Computed values

## pyrochlore indium germanate, under 4 GPa pressure
GGA-PBEsol results
hole mass (harmonic mean over directions): 1.800 m_e

## AlBN2 in R3m, -1% (0001) biaxial strain
GGA-PBEsol results
remark: doubtful
hole mass (harmonic mean over directions): 0.716 m_e

## TaPtSi in F-43m
GGA-PBEsol results
volume: 17.5 Å³/atom

## InTe in Fm-3m, at 1 GPa
PBEsol+D3 results
remark: without LO-TO splitting
top optical phonon: 98 cm-1

## Zr3Ge3N8 in Imm2
GGA-PBEsol results
remark: doubtful
mean electronic relative permittivity: 9.446
long-wavelength refractive index (mean over directions): 3.073

## Ge2Sb2Se2Te3 in Cm, +1.5% biaxial strain in the (100) plane, other dimensions held
GGA-PBEsol results
calculated band gap: 0.00 eV

## LiNbBr3 in P63/mmc
GGA-PBE results
remark: doubtful
density of states within about 0.2 eV of the Fermi level: 0.485 states/eV per atom

## Ca3Ga8 in Immm, +2% (001) biaxial strain
GGA-PBEsol results
density of states within about 0.4 eV of the Fermi level: 0.359 states/eV per atom
energy relative to the unstrained cell: 5.563 meV/atom
mean in-plane stress, positive in tension: 1.857 GPa